First-principles data

Within rMS-RPBEl, Ba3Y (Fm-3m) is found to have an electronic density of states near the Fermi level (within about 0.2 eV) of 1.368 states/eV per atom and a mean Fermi velocity ⟨v_F⟩ of 2.645 10⁵ m/s. CaFeCoP₂ (I4̄m2) (lattice parameters set to BaFeCoP₂ values) was studied in HSE06, where its electronic density of states near the Fermi level (within about 0.2 eV) equals 0.286 states/eV per atom. LaCoBN (P4/nmm) was studied in LDA (remark: doubtful: the average over energy may be far from the value at the Fermi level itself, and can even change the other way), where its electronic density of states near the Fermi level (within about 0.2 eV) equals 0.270 states/eV per atom. Experiment gives CoPt3 (L1_2 ordered, Pm-3m) an ordered moment of 1.64 μB (for Co, bulk, chemically ordered, polarized neutron scattering). CoPt₃ (R3̄m) was studied in r2SCAN, where its electronic density of states near the Fermi level (within about 0.2 eV) equals 0.949 states/eV per atom, its mean Fermi velocity ⟨v_F⟩ equals 4.556 10⁵ m/s, its spin polarization around the Fermi energy equals -30.61 % and its highest spin magnetic moment among all atomic sites equals 2.203 Bohr magnetons.